Computed values

| Formula | Symmetry | Theory | Result |
|---|---|---|---|
| Sc3RhSi3 | Pnma | r²SCAN | nearest neighbours (Rh–Si) 2.38 Å; nearest neighbours (Si–Si) 2.41 Å; nearest neighbours (Sc–Si) 2.70 Å |
| CaIrPdSi2 | I-4m2 | r²SCAN | bulk modulus 127 GPa |
| C6H4AgNO2 | P21/c | r2SCAN+rVV10 | nearest neighbours (C–H) 1.08 Å; nearest neighbours (C–O) 1.23 Å; nearest neighbours (C–N) 1.34 Å; nearest neighbours (C–C) 1.38 Å; nearest neighbours (Ag–N) 2.18 Å |
| TmAu4 | I4/m | r²SCAN | colour CIELAB (L*) 82; colour CIELAB (a*) -1; colour CIELAB (b*) 4; colour CIELAB (C*) 4 |